Simulation summary

compound	space group	system	functional	result
CsScPBr	R3m	-	GGA-PBE	density 3.955 g/cm³; mean distance to the nearest neighbour 2.925 Å; lattice constant a 4.076 Å; lattice constant c 25.28 Å; mean distance from the Cs site to its 6 nearest neighbours 3.587 Å
trigonal MgCo2O3	P3m1	under 16 GPa	GGA-PBEsol	largest spin moment on one atom 2.086 μB